At the DFT-PBEsol level, FeTiLa2O6 (R-3) (under biaxial strain of +2% in the (0001) plane, other dimensions fixed) (remark: doubtful) shows a strain energy per atom of 11.25 meV per atom.